{"compound": "dangling bond of As3≡Ga• type near the In0.5Ga0.5As(110)/Al2O3 interface", "system": "1.1 Å from interface 1 into the In0.5Ga0.5As, whose upper (110) face abuts Al2O3", "method": "TASK", "remark": "one site in one model; shallow levels aren't counted", "stable charge across the gap of In0.5Ga0.5As [e]": 1}